First-principles data

* amorphous Ga-Zn-O with Ga:Zn = 1:5, O atom (neighbours Zn at 1.90 Å (which has 3 O), Zn at 1.92 Å (3 O), Zn at 1.97 Å (4 O), Zn at 2.08 Å (4 O); 2.61 Å from the defect) at an O vacancy (charge +2; the missing O was bonded to 1 Ga and 3 Zn; nearest metals Zn at 2.3 Å, Zn at 2.4 Å, Ga at 2.7 Å, Zn at 2.7 Å and Zn at 3.2 Å): HSE06 ΔSCF on r²SCAN geometries (remark: not checked against measurements; a learned potential made the glass; without the cell's charged background, about 0.2 eV higher per unit of positive charge) O 1s core-level shift (CLS) from the mean O binding energy in the pristine film 1.34 eV
* amorphous In-Ga-Zn oxide (In:Ga:Zn = 3:1:1), O atom (neighbours Ga at 1.81 Å (which has 4 O), In at 2.08 Å (6 O), In at 2.17 Å (5 O)), defect-free, quenched sample 4: r²SCAN ΔSCF (remark: not checked against measurements; a learned potential made the glass) O 1s core-level shift (CLS) from the mean O binding energy in the pristine film -0.12 eV
* amorphous Al2O3 on amorphous InGaZn4O7, O atom (bonded to 4 Zn at 1.91 to 2.10 Å; 6.5 Å into the amorphous InGaZn4O7 from the interface) in a stack: PBEsol ΔSCF on HSE06 geometries (remark: atoms' shifts narrowly missed their lab check; one small model of the interface) E_B − ⟨E_B⟩ for O 1s (average taken inside the amorphous InGaZn₄O₇) 0.17 eV, initial-state (IS) term of the O 1s core-level shift (CLS) with the mean line inside the amorphous InGaZn₄O₇ taken as zero 0.07 eV, total minus initial-state O 1s core-level shift (both relative to the mean line inside the amorphous InGaZn₄O₇) 0.10 eV
* low-cristobalite SiO₂ (101) facet terminated by single silanols at 4.9/nm², O atom (in C4H12NO3Si; bonded to C and O) of the adsorbed product of the step O-SiMe2(NMe2)* + O3 → O-SiMe2(NMeCH2-OOOH)* (earlier: SiMe2(NMe2)2 binds at O-H and loses NMe2 as HNMe2), surface coverage 0.61 nm⁻²: PBEsol ΔSCF on r²SCAN+rVV10 geometries (remark: not checked against measurements; the product may have lower forms; less sure, as electrons probably drifted into a level that the hole pulls down) O 1s binding energy shift relative to O bonded to O in gas-phase O₃ -2.34 eV
* hydroxylated hexagonal La2O3(0001), with 10.0 OH per nm², surface O atom (bonded to 3 La, and to Mo of the adsorbate; 0.7 Å below the adsorbate-free surface's top heavy atom) beside the adsorbed product of the step O-H* + MoO2Cl2 → O-MoO2Cl* + HCl, coverage 0.83 per nm²: HSE06 ΔSCF on r²SCAN+rVV10 geometries (remark: its lab check passed, but had no case like this; one of several forms of this termination; the surface is metastable, as it has a lower form; the substrate's O line converged slowly; the product may have lower forms; a little less sure, as it converged slowly) XPS chemical shift of O 1s from the substrate component 2.08 eV
* SiO₂ (amorphous) on Ga₂O₃(2̄01) (β phase), O atom (bonded to 1 Si at 1.66 Å and 3 Ga at 2.21 to 2.27 Å; 1.0 Å into the β-Ga2O3 from the interface) in a stack: r²SCAN ΔSCF on HSE06 geometries (remark: atoms' shifts narrowly missed their lab check; one small model of the interface) O 1s core-level shift relative to the mean binding energy inside the β-Ga₂O₃ 0.46 eV
* orthorhombic Hf0.5Zr0.5O2 between W(001) electrodes with 6.0 more O per nm², O atom (bonded to 2 W at 2.10 to 2.23 Å and 2 Hf at 2.19 to 2.40 Å; 1.6 Å into the orthorhombic Hf0.5Zr0.5O2 from the electrode's outer plane that the polarization points away from) in a stack: PBEsol ΔSCF on r²SCAN geometries (remark: atoms' shifts narrowly missed their lab check; one small model of the interface; the stack has a lower, rebuilt form; the shift's zero is unsure by a few tenths of an eV) O 1s BE shift (vs. mean line in orthorhombic Hf₀.₅Zr₀.₅O₂, 3–5.5 Å from the metal) -0.40 eV, initial-state part of the O 1s shift (relative to the mean line 3 to 5.5 Å from the metal in the orthorhombic Hf0.5Zr0.5O2) 0.25 eV, final-state (screening) part of the O 1s shift (relative to the mean line 3 to 5.5 Å from the metal in the orthorhombic Hf0.5Zr0.5O2) -0.65 eV
* SiO₂/strained-Si₀.₅Ge₀.₅(001) (in-plane lattice constant of Si), O atom (bonded to 2 Si at 1.61 to 1.63 Å with an angle of 167°; 1.6 Å from the defect's centre; 0.4 Å into the amorphous SiO2 from the interface) at a Si dangling bond (backed by one Ge, one O and one Si) (charge 0; spin moment 1 μB; 0.7 Å into the Si0.5Ge0.5 from the interface) in a stack: PBEsol ΔSCF on HSE06 geometries (remark: atoms' shifts narrowly missed their lab check; one small model of the interface; the alloy is an ordered stand-in; the mean of any spin-split line) O 1s binding energy shift with respect to the same atom without the defect -0.05 eV
* amorphous ZrO2 on amorphous Al2O3, O atom (bonded to 3 Zr at 2.08 to 2.25 Å; 5.2 Å from the defect's centre; 4.4 Å into the amorphous ZrO2 from the interface) at an O vacancy (charge +2; 1.7 Å into the amorphous ZrO2 from the interface) in a stack: r²SCAN ΔSCF on HSE06 geometries (remark: atoms' shifts narrowly missed their lab check; one small model of the interface; includes a wider rearrangement of the stack) O 1s CLS vs. mean BE inside defect-free a-ZrO₂ 0.51 eV
* amorphous SiO2 on amorphous InGaZnO4 (model 2), O atom (bonded to 1 H at 0.98 Å and 1 Si at 1.66 Å with an angle of 114°; bonded to the added H; 0.5 Å into the amorphous InGaZnO4 from the interface) at an O vacancy with added H (charge +3; 0.4 Å into the amorphous InGaZnO4 from the interface) in a stack: PBEsol ΔSCF on HSE06 geometries (remark: atoms' shifts narrowly missed their lab check; one small model of the interface; includes a wider rearrangement of the stack; atoms move off their sites; the passivant doesn't stay bonded at the defect) O 1s CLS vs. mean BE inside defect-free a-InGaZnO₄ 3.34 eV, ΔE_init(O 1s) relative to the mean binding energy inside defect-free a-InGaZnO₄ 1.91 eV, core-hole relaxation contribution to the O 1s chemical shift vs. the defect-free a-InGaZnO₄ interior average 1.43 eV
* amorphous InGaZnO4 (cooled at 3 K/ps), O atom (neighbours Ga at 1.86 Å (which has 4 O), Zn at 2.02 Å (4 O), Zn at 2.08 Å (4 O), Zn at 2.17 Å (4 O); 2.56 Å from the defect) at an O vacancy (charge +2; the missing O was bonded to 1 In and 2 Ga; nearest metals Ga at 2.4 Å, Zn at 2.7 Å, Ga at 2.7 Å, In at 2.8 Å and Zn at 2.8 Å): HSE06 ΔSCF on r²SCAN geometries (remark: not checked against measurements; a learned potential made the glass; without the cell's charged background, about 0.2 eV higher per unit of positive charge) O 1s core-level shift (CLS) from the mean O binding energy in the pristine film 0.57 eV
* amorphous In-Ga-O with In:Ga = 3:1, O atom (of a hydroxyl; neighbours Ga at 1.92 Å (which has 5 O), In at 2.14 Å (6 O), In at 2.25 Å (6 O); H at 1.021 Å; 1.02 Å from the defect) at interstitial H (charge +1; as a hydroxyl; nearest metals Ga at 2.4 Å, In at 2.5 Å, Ga at 2.5 Å, In at 2.5 Å and In at 2.6 Å): HSE06 ΔSCF on r²SCAN geometries (remark: a learned potential made the glass; the structure isn't a minimum in HSE06; without the cell's charged background, about 0.2 eV higher per unit of positive charge) O 1s core-level shift (CLS) from the mean O binding energy in the pristine film 1.34 eV